Simulation summary

We ran r2SCAN+rVV10 on the reaction Hf(NEtMe)4 → Hf(NEtMe)3* + NEtMe* (Hf(NEtMe)4 = tetrakis(ethylmethylamido)hafnium) on Ru(0001), with a quarter layer of O in hcp hollows (2×2) (1.01 nm² cell) (remark: crowded by its periodic images) and found that its Hf–N separation at the saddle point for the bond that breaks is 3.03 Å and its lower bound on the imaginary frequency along the reaction coordinate at the transition state is 69 cm⁻¹.